Simulation summary

AM05 predicts that A15 V$_3$Au (space group Pm-3n) has a formation energy of -0.08 eV per atom. DFT-r2SCAN predicts that AgAlS$_2$ (silver aluminium sulfide) (space group Ama2) (remark: doubtful: it includes the strain energy of another functional's geometry) has an energy relative to the I-42d order of 108.5 meV/atom. DFT (LDA) predicts that BaCa3S4 (space group Cmmm) (remark: doubtful: it includes the strain energy of another functional's geometry) has a formation energy of -2.24 eV per atom. DFT-HSE06 gives Sc$_2$NiInO$_6$ (space group R3) a largest spin moment on one atom of 1.234 μB.